First-principles data

Task: estimate the rev-vdW-DF2 result for CH2CHCH on Al/Cu-terminated η2-CuAl(001) (axis setting b < c < a).
Answer: net Bader charge on the adsorbate -1.45 e, work function change on adsorption (one adsorbate per 1.23 nm²) -0.06 eV and highest harmonic wavenumber of the adsorbate 3033 cm-1